{"compound": "AgNiAuO4", "space_group": "No. 74", "system": "temperature: 300 K", "method": "r²SCAN+U", "phonon frequency below which 50% of the heat is carried for a grain size of 100 nm [cm-1]": 53, "phonon frequency below which 90% of the heat is carried for a grain size of 100 nm [cm-1]": 235}
{"compound": "monoclinic double perovskite Sr2CoWO6", "system": "temperature: 300 K", "method": "r²SCAN+U", "phonon frequency below which 50% of the heat is carried for a grain size of 100 nm [cm-1]": 71, "phonon frequency below which 90% of the heat is carried for a grain size of 100 nm [cm-1]": 357}
{"compound": "Tm2CdS4 thiospinel", "system": "temperature: 600 K", "method": "r²SCAN", "phonon frequency below which 50% of the heat is carried for a grain size of 100 nm [cm-1]": 41, "phonon frequency below which 90% of the heat is carried for a grain size of 100 nm [cm-1]": 109}
{"compound": "BiMnSbO6", "space_group": "P-31c", "system": "at 300 K", "method": "r²SCAN+U", "phonon frequency below which 50% of the heat is carried for a grain size of 100 nm [cm-1]": 95, "phonon frequency below which 90% of the heat is carried for a grain size of 100 nm [cm-1]": 316}